HSE06 run on AuAg2Zn (P4/mmm) (remark: without LO-TO splitting) finished: highest zone-center phonon = 166 cm-1
PET-OMAD-S (machine-learned potential) run on MgRuPdIn (F-43m) (remark: without LO-TO splitting) finished: highest zone-center phonon = 277 cm-1